{"formula": "ScInN2", "sg": "P4/mmm, tetragonal", "xc": "r2SCAN", "formation energy per atom [eV per atom]": -1.00}
{"formula": "beta-trigermanium tetranitride", "sg": "P63/m, hexagonal", "case": "started as P63", "xc": "SevenNet-l3i5+D3(BJ) (machine-learned potential)", "formation energy per atom [eV per atom]": -0.19, "measured": "Ge3N4 (phase not stated): formation enthalpy -15.7 kcal/mol (298 K)"}
{"formula": "W2CoPt", "sg": "Pmm2", "xc": "PBEsol", "formation energy per atom [eV per atom]": -0.10}
{"formula": "Sn4C3Ge", "sg": "P-4m2", "xc": "LDA", "formation energy per atom [eV per atom]": 0.81}
{"formula": "CuFeNi4O8", "sg": "F-43m, cubic", "xc": "PBE+U", "formation energy per atom [eV per atom]": -1.16}
{"formula": "Li2Pd", "sg": "P6/mmm, hexagonal", "xc": "PBE", "formation energy per atom [eV per atom]": -0.38}
{"formula": "TiCoAl2", "sg": "Fm-3m", "xc": "MACE-MPA-0 (machine-learned potential)", "formation energy per atom [eV per atom]": -0.31}
{"formula": "Pb2SnSe3", "sg": "Cmcm, orthorhombic", "xc": "PET-OMAD-S (machine-learned potential)", "formation energy per atom [eV per atom]": -0.50}
{"formula": "SnBiSbTe4", "sg": "R3m, rhombohedral", "xc": "rev-vdW-DF2", "formation energy per atom [eV per atom]": -0.21}
{"formula": "W2Ge", "sg": "Ibam", "xc": "AM05", "formation energy per atom [eV per atom]": 0.27}
{"formula": "Ga7As6Sb", "sg": "R3m, rhombohedral", "xc": "r2SCAN", "remark": "doubtful: it includes the strain energy of another functional's geometry", "formation energy per atom [eV per atom]": -0.40}
{"formula": "Mg3Cd3S4Se2", "sg": "Cm", "xc": "PBEsol", "formation energy per atom [eV per atom]": -0.94}
{"formula": "MgZr2P3Cl", "sg": "P4/mmm, tetragonal", "xc": "PBEsol", "formation energy per atom [eV per atom]": -1.07}
{"formula": "GeSi3O8", "sg": "P321, trigonal", "case": "P321 order with 50% unlike pairs", "xc": "MACE-MPA-0+D3(BJ) (machine-learned potential)", "formation energy per atom [eV per atom]": -2.67}
{"formula": "SnCO4", "sg": "I-4", "xc": "revPBE", "formation energy per atom [eV per atom]": -1.01}
{"formula": "TlNiO3", "sg": "R3c", "xc": "WC", "remark": "doubtful: it includes the strain energy of another functional's geometry", "formation energy per atom [eV per atom]": -0.71}
{"formula": "AuCdGa4", "sg": "Pmn21", "xc": "PET-OMat-S (machine-learned potential)", "formation energy per atom [eV per atom]": -0.04}
{"formula": "SbAlPAs", "sg": "P3m1, trigonal", "xc": "PET-OMAD-S (machine-learned potential)", "formation energy per atom [eV per atom]": -0.05}
{"formula": "LaYN2", "sg": "P4/mmm, tetragonal", "xc": "PBEsol", "formation energy per atom [eV per atom]": -1.57}
{"formula": "Ta5P6", "sg": "P63/mcm, hexagonal", "xc": "PW91", "remark": "doubtful: it includes the strain energy of another functional's geometry", "formation energy per atom [eV per atom]": -0.57}
{"formula": "GaAlO3", "sg": "Pnma, orthorhombic", "xc": "r2SCAN+D4", "remark": "doubtful: it includes the strain energy of another functional's geometry", "formation energy per atom [eV per atom]": -2.69}
{"formula": "2H-tungsten(IV) sulfide", "sg": "P63/mmc, hexagonal", "xc": "PET-OMat-S (machine-learned potential)", "remark": "doubtful: it includes the strain energy of another functional's geometry", "formation energy per atom [eV per atom]": -0.81, "measured": "formation enthalpy -259.4 kJ/mol (C7, 298.15 K)"}
{"formula": "Hf3Ti3C4", "sg": "P3m1, trigonal", "xc": "PBE", "remark": "doubtful: it includes the strain energy of another functional's geometry", "formation energy per atom [eV per atom]": -0.74}
{"formula": "MgLaInO4", "sg": "I4mm, tetragonal", "xc": "PBEsol", "formation energy per atom [eV per atom]": -2.40}
{"formula": "InAlAsP", "sg": "Pmm2, orthorhombic", "xc": "PBEsol", "formation energy per atom [eV per atom]": -0.33}
{"formula": "TiMoTe4", "sg": "P2/m, monoclinic", "xc": "SCAN", "remark": "doubtful: it includes the strain energy of another functional's geometry", "formation energy per atom [eV per atom]": -0.38}
{"formula": "BaSrZr2O6", "sg": "Fm-3m", "xc": "r2SCAN", "formation energy per atom [eV per atom]": -3.57}
{"formula": "Cd3ZnHgSeTe4", "sg": "C222, orthorhombic", "xc": "PBE", "formation energy per atom [eV per atom]": -0.42}
{"formula": "B3N2Sb", "sg": "C2/m", "xc": "PET-OMat-S (machine-learned potential)", "remark": "doubtful: it includes the strain energy of another functional's geometry", "formation energy per atom [eV per atom]": -0.26}
{"formula": "Re2N3F3", "sg": "C2, monoclinic", "xc": "PBEsol", "formation energy per atom [eV per atom]": -0.84}
{"formula": "Na3BiO4", "sg": "I-42m", "xc": "PBE", "formation energy per atom [eV per atom]": -1.28, "measured": "Na3BiO4 (P2/c): formation enthalpy -288 kcal/mol (298 K)"}
{"formula": "InGaSe3", "sg": "R3c, rhombohedral", "xc": "MACE-MPA-0 (machine-learned potential)", "formation energy per atom [eV per atom]": -0.42}